Computed values

PET-OMat-S (machine-learned potential) run on cubic PuRh3 (Pm-3m, cubic), +2.4% biaxial strain parallel to (111) finished: lowest q = 0 optical phonon frequency ν_opt (minus sign if imaginary) = 92.50 cm⁻¹
GGA-PBEsol run on Co7Al (Fm-3m), +1.5% biaxial strain in the (001) plane finished: average DOS within approximately ±0.2 eV of the Fermi level = 1.343 states/eV per atom, DOS spin polarization near EF = -64.33 %, maximum site-projected spin moment = 1.459 Bohr magnetons, magnetocrystalline anisotropy per atom (positive favours an easy axis over an easy plane) = 0.002 meV/atom, magneto-crystalline anisotropy energy (MAE) per volume (positive values favour an easy axis) = 0.032 MJ/m³, orbital magnetic moment of the most magnetic element = 0.069 Bohr magnetons
LDA+SOC run on tetragonal Hf5Ir4Co (P4/mmm, tetragonal) (remark: not the ground state) finished: total magnetic moment per atom = 0.0 μ_B/atom
GGA-PBEsol run on orthorhombic MgCd3S3Se (Pmmm, orthorhombic), +0.75% biaxial strain parallel to (100) finished: computed energy band gap = 0.0 eV
r²SCAN run on cubic LiVRhTl (F-43m, cubic), at the lattice parameters of LiTaRhTl finished: C44 = 24.20 GPa, νH = 0.400, polycrystalline P-wave velocity = 3.777 km/s, vt (polycrystal) = 1.543 km/s, Debye temperature from elastic constants = 206.2 K
r²SCAN run on Ca2Cd3Cu2 (C2/m), +0.8% biaxial strain in the (001) plane finished: average DOS within approximately ±0.2 eV of the Fermi level = 0.443 states/eV per atom, strain-induced change in total energy = 0.615 meV/atom, mean in-plane stress (negative in compression) = 0.566 GPa
GGA-PBEsol run on antiperovskite tetracobalt nitride, under uniaxial strain of -2% in the [001] direction finished: volumetric mass density = 8.479 g/cc, ⟨dNN⟩ = 1.972 Å, minimum first-shell coordination distance d_min of N = 1.798 Å, longest N bond length in the first coordination shell = 1.844 Å, average lateral strain = 0.509 %
GGA-PBEsol run on monoclinic Mg6SSe2Te3 (Pm, monoclinic) finished: average of the 4 shortest interatomic distances from the Mg site = 2.661 Å
r2SCAN+D3(BJ) run on rhombohedral ZrTeBrI (R3m, rhombohedral) finished: V/N = 33 A^3/atom
r2SCAN+rVV10 run on trigonal HgSnGaF6 (P3, trigonal) finished: V/N = 14 A^3/atom
AM05 run on rhombohedral SrBi2PbO6 (R3, rhombohedral), at the lattice parameters of SrBi2TiO6 (remark: doubtful) finished: conduction-band effective mass = 3.12 mₑ
r²SCAN run on monoclinic Sr3Mg2Sb4 (C2/m, monoclinic) finished: mean radius of the first coordination shell around the antimony site = 2.880 Å
r2SCAN+rVV10 run on tetragonal K2Sc2As2O (I4/mmm, tetragonal) finished: V/N = 23 A^3/atom
M06 run on monoclinic Rb2K2AgAuP2 (Pm, monoclinic), -0.75% biaxial strain parallel to (010) finished: computed energy band gap = 2.4 eV
WC run on Hf6CoS2 (P-62m) (remark: doubtful: it includes the strain energy of another functional's geometry) finished: enthalpy of formation = -0.8 eV atom⁻¹
LDA run on Ba3CaTe4 (P4/mmm) (remark: doubtful) finished: conduction-band effective mass = 0.30 mₑ